Calculated properties

Compound & Space group & System & Theory & Result \\
\hline
cadmium diiodide & - & nanosheet & PBEsol & hole effective mass (harmonic mean over directions) 0.704 mₑ \\
Pb2HfTiO6 & I4mm & -1% biaxial strain in the (100) plane & PBEsol & hole effective mass (harmonic mean over directions) 0.481 mₑ; E_strain 2.289 meV per atom; average in-plane stress (tensile positive) -2.575 GPa \\